DFT results

In₆Cu₄K (P6̄m2) by DFT-LDA → frequency of the lowest Γ-point optical mode (negative values denote imaginary frequencies) 50.79 cm⁻¹
MgCdS₂ (P3m1) by GGA-PBE → frequency of the lowest Γ-point optical mode (negative values denote imaginary frequencies) 64.88 cm⁻¹, direction-averaged optical dielectric constant 4.896, static refractive index n(0) averaged over directions 2.213
Ge3Si (P3m1), +1.8% shear strain between [1-100] and [0001] by PET-OMAD-S (machine-learned potential) → frequency of the lowest Γ-point optical mode (negative values denote imaginary frequencies) 64.19 cm⁻¹
ZrO₂ (P4₂/nmc), +2.4% uniaxial strain along [001], other dimensions held by MACE-MPA-0 (machine-learned potential) → frequency of the lowest Γ-point optical mode (negative values denote imaginary frequencies) -56.51 cm⁻¹
Zn₂SeTe (P4̄m2) by GGA-PBE → frequency of the lowest Γ-point optical mode (negative values denote imaginary frequencies) 59.40 cm⁻¹
WZ GaAs, -0.75% uniaxial strain along [0001] by GFN1-xTB (tight binding) → frequency of the lowest Γ-point optical mode (negative values denote imaginary frequencies) 46.75 cm⁻¹
SiGe₇ (Pmm2) by MACE-MPA-0 (machine-learned potential) → frequency of the lowest Γ-point optical mode (negative values denote imaginary frequencies) 80.53 cm⁻¹
WTiAs₂ (Imm2), -1% biaxial strain in the (010) plane by PET-OMat-S (machine-learned potential) → frequency of the lowest Γ-point optical mode (negative values denote imaginary frequencies) 139.6 cm⁻¹
Zr₂SrCaO₆ (P4/mmm) by SevenNet-0 (machine-learned potential) → frequency of the lowest Γ-point optical mode (negative values denote imaginary frequencies) -148.0 cm⁻¹
AlGaScN₃ (Imm2) by GGA-PBE → frequency of the lowest Γ-point optical mode (negative values denote imaginary frequencies) 120.8 cm⁻¹, direction-averaged optical dielectric constant 8.027, static refractive index n(0) averaged over directions 2.833
WRe7 (Pmmm) by PET-OMat-S (machine-learned potential) → frequency of the lowest Γ-point optical mode (negative values denote imaginary frequencies) 44.38 cm⁻¹
In2Al3BN6 (P3m1) by MACE-MPA-0 (machine-learned potential) → frequency of the lowest Γ-point optical mode (negative values denote imaginary frequencies) 55.07 cm⁻¹
CsLi3S2 (P-3m1) by PET-OMAD-S (machine-learned potential) → frequency of the lowest Γ-point optical mode (negative values denote imaginary frequencies) -63.80 cm⁻¹
α-SrSi₂, -3% biaxial strain in the (111) plane by GGA-PBEsol → frequency of the lowest Γ-point optical mode (negative values denote imaginary frequencies) 60.64 cm⁻¹
2H-PbI2 (P-3m1), -3.6% biaxial strain in the (0001) plane by PBE+D3(BJ) → frequency of the lowest Γ-point optical mode (negative values denote imaginary frequencies) 65.97 cm⁻¹, direction-averaged optical dielectric constant 6.435, static refractive index n(0) averaged over directions 2.537; vs lab value: unstrained PbI2 (P-3m1): electronic permittivity 5.9 (along c, infrared reflectivity), refractive index 2.7
HgCdSe₂ (P3m1) by MACE-MPA-0+D3(BJ) (machine-learned potential) → frequency of the lowest Γ-point optical mode (negative values denote imaginary frequencies) 23.43 cm⁻¹
CaB₆ (Pm3̄m) by GGA-PBE (remark: doubtful: differences from other cells or methods may come from unequal k-meshes, smearings or other settings) → frequency of the lowest Γ-point optical mode (negative values denote imaginary frequencies) 119.0 cm⁻¹
HfCs₂Cl₆ (Fm3̄m) by GGA-PBEsol → frequency of the lowest Γ-point optical mode (negative values denote imaginary frequencies) 51.44 cm⁻¹
Pb2SSe (R-3m), -0.75% biaxial strain in the (0001) plane by PET-MAD-S 1.6 (machine-learned potential) → frequency of the lowest Γ-point optical mode (negative values denote imaginary frequencies) 46.44 cm⁻¹
KLaSn2O6 (P4/mmm) by GGA-PBEsol → frequency of the lowest Γ-point optical mode (negative values denote imaginary frequencies) 39.41 cm⁻¹
CdBrI, freestanding sheet, -0.8% biaxial strain in its plane by PET-OMat-S (machine-learned potential) → frequency of the lowest Γ-point optical mode (negative values denote imaginary frequencies) 55.90 cm⁻¹
GaSc₃As₄ (P3m1) by GGA-PBEsol → frequency of the lowest Γ-point optical mode (negative values denote imaginary frequencies) 34.81 cm⁻¹
SbGaNAs (Pmm2) by GGA-PBE → frequency of the lowest Γ-point optical mode (negative values denote imaginary frequencies) 84.81 cm⁻¹
alpha′-InAg₃ by DFT-LDA → frequency of the lowest Γ-point optical mode (negative values denote imaginary frequencies) 105.7 cm⁻¹
Sr2RuSnO6 (I4/m) by SevenNet-0 (machine-learned potential) → frequency of the lowest Γ-point optical mode (negative values denote imaginary frequencies) -81.15 cm⁻¹
GaSc₅Y₂N₈ (P4/mmm), +2% biaxial strain in the (001) plane by SevenNet-l3i5 (machine-learned potential) → frequency of the lowest Γ-point optical mode (negative values denote imaginary frequencies) -133.2 cm⁻¹
NiIrSi (F4̄3m) by PET-OMat-S (machine-learned potential) → frequency of the lowest Γ-point optical mode (negative values denote imaginary frequencies) 177.1 cm⁻¹
HfZnP₂ (R3m) by GGA-PBE → frequency of the lowest Γ-point optical mode (negative values denote imaginary frequencies) 46.37 cm⁻¹, direction-averaged optical dielectric constant 11.93, static refractive index n(0) averaged over directions 3.453
InGaTe2 (R3m) by r2SCAN+rVV10 → frequency of the lowest Γ-point optical mode (negative values denote imaginary frequencies) 41.55 cm⁻¹
NbTa₃S₈, freestanding sheet, +2% biaxial strain in its plane by GGA-PBEsol → frequency of the lowest Γ-point optical mode (negative values denote imaginary frequencies) 87.98 cm⁻¹
Mo₄Ti₄C₅ (Cm) by PET-OMAD-S (machine-learned potential) → frequency of the lowest Γ-point optical mode (negative values denote imaginary frequencies) 170.9 cm⁻¹
Ti₃SrBa₂O₉ (Amm2) by MACE-MPA-0 (machine-learned potential) → frequency of the lowest Γ-point optical mode (negative values denote imaginary frequencies) -95.58 cm⁻¹